First-principles data

Calculations on Cs4Au6S5 in P31m with r2SCAN+rVV10 yield an in-plane (ab) hole effective mass of 5.9 m_e and a m*h,∥c of 5.5 m_e.

With r2SCAN+U, we obtain for BiFe(BO3)2 in R-3 an E_hull of 11 meV atom⁻¹, a D_calc of 5.85 g/cc and a ΔEf with SOC of -2.079 eV per atom.

With r2SCAN, we obtain for Sc3TiCo2 in Cmcm, orthorhombic a bare plasma frequency ωpl of 2.83 eV, an RMS Fermi velocity of 2.91 ×10⁵ m/s, a ρλ of 19.2 ×10⁻¹⁶ Ω m², a plasma frequency along the direction where it is lowest of 2.49 eV, an ωp,max of 3.04 eV and a ρ0λ along the best axis of 16.9 ×10⁻¹⁶ Ω m².

Calculations on chalcopyrite CdSiAs2 with r2SCAN yield an electron occupation of the 4d subshell per cadmium atom of 10, a centroid of the occupied Cd 4d PDOS (E_VBM = 0) of -8.52 eV, an electron occupation of the 3p subshell per silicon atom of 2.4, an electron occupation of the 4s subshell per arsenic atom of 1.6, a centroid of the occupied As 4s PDOS (E_VBM = 0) of -10.91 eV and an electron occupation of the 4p subshell per arsenic atom of 4.0.

With r2SCAN+rVV10, we obtain for Cs2BaTa6O3Br15 in P-31c, trigonal an electron occupation of the 2p subshell per oxygen atom of 4.8, a band center ε_2p − EF of occupied O states of -4.99 eV, an electron occupation of the 4p subshell per bromine atom of 5.4 and a band center ε_4p − EF of occupied Br states of -3.24 eV.

Calculations on K2NaAlP2 in Ibam, orthorhombic with r2SCAN+rVV10 yield an EFG Vzz (K) of -1.49 ×10²¹ V/m², an electric field gradient asymmetry η at the potassium nucleus of 0.47, an unsigned quadrupole coupling constant (QCC) of K of 2.18 MHz, a K NQR frequency ν_NQR (highest line) of 1.13 MHz, an EFG Vzz (Na) of 1.20 ×10²¹ V/m² and an electric field gradient asymmetry η at the sodium nucleus of 0.78.

Calculations on HfNbRh6 in P-6m2, hexagonal with r2SCAN yield a mean atoms-in-molecules (AIM) charge on Hf of 1.78 e, a mean atoms-in-molecules (AIM) charge on Nb of 1.48 e and a mean atoms-in-molecules (AIM) charge on Rh of -0.54 e.

With r2SCAN, we obtain for TiAlSi in Cmcm a shear modulus of 99.1 GPa, a Young modulus of 236 GPa, a Poisson's ratio (μ) of 0.19, a D_calc of 3.83 g/cc, a bulk modulus (K) of 127 GPa and a universal anisotropy index A^U of 0.56.

With r2SCAN+rVV10, we obtain for RbNa2TlI4 in P2/m, monoclinic a mean atomic volume of 38.6 A^3/atom.

With r2SCAN+U, we obtain for CuFeF5 in P-1, triclinic an E_hull of 25 meV atom⁻¹ and a D_calc of 3.95 g/cc.

Calculations on LaYAlSi in Amm2, orthorhombic with r2SCAN yield an elastic tensor component C44 of 44.9 GPa, an elastic tensor component C55 of 33.0 GPa and an elastic tensor component C66 of 63.8 GPa.

With r2SCAN, we obtain for CaMg4Au2 in P42/mnm, tetragonal a formation energy of -0.52 eV per atom.

Calculations on YMg3Co in P21/m, monoclinic with r2SCAN yield an EFG Vzz (Y) of 5.42 ×10²¹ V/m², an electric field gradient asymmetry η at the yttrium nucleus of 0.60, an EFG Vzz (Co) of -2.88 ×10²¹ V/m², an electric field gradient asymmetry η at the cobalt nucleus of 0.87, an unsigned quadrupole coupling constant (QCC) of Co of 29.3 MHz and a Co NQR frequency ν_NQR (highest line) of 5.76 MHz.

With r2SCAN, we obtain for CoNiPd2 in P4/mmm, tetragonal a density of states at the Fermi energy of 1.20 per eV per atom.

Calculations on CsNiSbCl6 in P312 with HSE06 yield a theoretical smallest direct gap of 3.45 eV and a theoretical band gap in the presence of spin-orbit coupling of 3.43 eV.

Calculations on Ca2Ag3Ga in Cm with r2SCAN yield a bulk elastic modulus of 56 GPa.